Q: What does r2SCAN meta-GGA give for a V_Pt⁰ center (5-fold site) in YPt2Si2 [P4/nmm, #129] (30-atom supercell)?
A: The mean radial shift ⟨Δr⟩ of the defect's first neighbours (negative if inward) is -0.244 Å and the maximum host-atom displacement is 0.291 Å.

Task: estimate the PET-MAD-S 1.6 (machine-learned potential) result for HgPbSTe [R3m, #160].
Answer: volume per atom 33.1 Å3/atom

Task: estimate the DFT (PBEsol) result for an Al_Ge center (4-fold site) in γ-germanium nitride (1 in every 12 substituted).
Answer: net spin magnetisation per cell 0.952 Bohr magnetons and largest single-site spin moment (m_max) 0.037 Bohr magnetons

Task: estimate the HSE06@PBE result for an Al_In⁰ center in ordered Al0.75In0.25Sb [P-43m, #215] (32-atom supercell).
Answer: theoretical largest gap near EF 1.538 eV and theoretical energy separation between the highest filled and lowest empty states 1.538 eV

Q: What does rSCAN give for a Ge_Si⁰ center in WGeSi [Cmcm, #63] (supercell size: 36 atoms, reference: pure elements) (remark: doubtful: it includes the strain energy of another functional's geometry)?
A: The formation enthalpy is 0.62 eV.

Task: estimate the r2SCAN meta-GGA result for Y2Sc2AlN5 [R3m] (remark: doubtful: it includes the strain energy of another functional's geometry).
Answer: formation energy per atom -1.85 eV/atom

Task: estimate the DFT (PBE) result for SnGeSi2O8 [Pmmm].
Answer: cell parameter a 2.886 Å, b-axis lattice constant 6.297 Å and c-axis lattice parameter 6.374 Å

Q: What does DFT (PBE) give for Sr2SnBiP2 [P4mm, #99]?
A: The lowest ω_opt(Γ) (< 0 if imaginary) is 25.50 cm⁻¹.

Task: estimate the r2SCAN meta-GGA result for a W_Ta⁰ center (next to 8 Ta) in Ta2W [P4/mmm, #123] (24-atom supercell).
Answer: mean radial shift ⟨Δr⟩ of the defect's first neighbours (negative if inward) -0.030 Å and maximum host-atom displacement 0.032 Å

Task: estimate the DFT (PBE) result for PtSeTe [P3m1, #156].
Answer: volume per atom 23.5 Å3/atom

Task: estimate the DFT (PBE) result for ZrSiC2(11-20) surface [R3m, #160] (t_film = 8.3 Å).
Answer: surface energy per unit area 1.28 J/m^2

Task: estimate the DFT (PBEsol) result for Hf2CrCN2 [I4mm, #107].
Answer: cell parameter a 3.155 Å, c-axis lattice parameter 13.15 Å, ρ 11.39 g/cm^3, mean nearest-neighbour distance 2.112 Å and Cr–neighbour distance averaged over the 6 closest atoms 2.197 Å

Task: estimate the DFT (PBEsol) result for an Al_Si center (site 2 of 2) in ordered Ge0.25Si0.75O2 [C2/m, #12] (11.1% Al-doped).
Answer: cell parameter a 8.533 Å, b-axis lattice constant 5.491 Å, c-axis lattice parameter 4.273 Å, average nearest-neighbor distance at the 6-coordinate dopant site 1.870 Å and relative change in volume per atom 1.262 %

Q: What does PET-MAD-S 1.6 (machine-learned potential) give for a Si_i⁰ center in Pb6SiO8 [P63mc, #186] (supercell size: 30 atoms, reference: pure elements)?
A: The formation enthalpy is 0.82 eV.

Task: estimate the DFT-LDA result for the (100) surface of monoclinic InGaO3 [C2/m] (12.7 Å film).
Answer: VBM depth below vacuum 7.06 eV

Task: estimate the DFT (PBEsol) result for a V_Hf⁰ center in HfTaNb2N4 [Pmm2, #25] (supercell size: 32 atoms, reference: pure elements) (remark: doubtful: it includes the strain energy of another functional's geometry).
Answer: formation enthalpy 2.77 eV

Q: What does MACE-MPA-0 (machine-learned potential) give for a Ti_Si⁰ center in TiSiC2 [P3m1, #156] (supercell size: 36 atoms, reference: pure elements)?
A: The formation enthalpy is -0.54 eV.

Task: estimate the MACE-MPA-0 (machine-learned potential) result for a Sr_La center in CeLaFe2Si2 [P4mm, #99] (1 in every 4 substituted).
Answer: substitution energy E_sub 0.87 eV

Task: estimate the DFT (PBEsol) result for GaSc3B2N6 [Cm, #8].
Answer: theoretical electronic band gap 2.30 eV

Task: estimate the DFT (PBEsol) result for zinc-blende indium nitride.
Answer: cell parameter a 4.978 Å, ρ 6.937 g/cm^3, mean nearest-neighbour distance 2.156 Å and shortest interatomic distance d_min 2.156 Å
Experimentally, it has a = 4.98 Å (cubic, 300 K) and a density of 6.97 g/cm³ (cubic, X-ray).

Q: What does r2SCAN meta-GGA give for 6R-calcium disilicide(11-20) surface (t_film = 3.9 Å)?
A: The D(E) averaged from about 0.2 eV below to about 0.2 eV above EF is 0.457 states/eV per atom.

Q: What does DFT (PBEsol) give for Sc2InGaO6 [R3, #146]?
A: The electron band mass is 0.38 m_0.

Q: What does HSE06 hybrid DFT give for a nanosheet of HfPtS4 [P2/m, #10] (1L) (remark: doubtful: the cell's symmetry or starting geometry may have kept it from a lower structure)?
A: The theoretical electronic band gap is 1.59 eV.

Q: What does DFT-LDA give for the (100) surface of ZrSiS (zirconium silicon sulfide) [P4/nmm, #129] (t_film = 8.8 Å) (remark: doubtful: it includes the strain energy of another functional's geometry)?
A: The surface energy per unit area is 2.00 J/m^2.

Q: What does PET-MAD-S 1.6+D3(BJ) (machine-learned potential) give for ZnI2 (zinc iodide) [P-3m1, #164]?
A: The volume per atom is 31.5 Å3/atom.

Q: What does HSE06@PBE give for SnGeSSe3 [Cm]?
A: The theoretical Eg (direct) is 0.960 eV.

Task: estimate the DFT (PBE) result for Ge2Sb2Se2S3 [Cm, #8].
Answer: formation energy per atom -0.21 eV/atom

Task: estimate the HSE06 hybrid DFT result for In3GaTe2Se2(100) surface [C2, #5] (t_film = 8.1 Å) (remark: doubtful: the cells may differ in a second way, such as a distortion that only some of them made, so their differences needn't come from the stated change).
Answer: conduction band minimum below the vacuum level 4.36 eV

Q: What does PBE+D3 give for the (010) surface of GeSiO4 [Cmmm] (12.4 Å film)?
A: The theoretical electronic band gap is 2.11 eV.

Q: What does DFT (PBEsol) give for CoPdGeSi [P21]?
A: The formation energy per atom is -0.36 eV/atom.

Q: What does HSE06 hybrid DFT give for 2H-ScCuO2(11-20) surface [P63/mmc, #194] (t_film = 4.9 Å)?
A: The VBM depth below vacuum is 4.84 eV.

Q: What does DFT-LDA give for an Y_Sc center in Sc3Al [P63/mmc, #194] (5.56% Y-doped)?
A: The D(E) averaged from about 0.4 eV below to about 0.4 eV above EF is 1.359 states/eV per atom.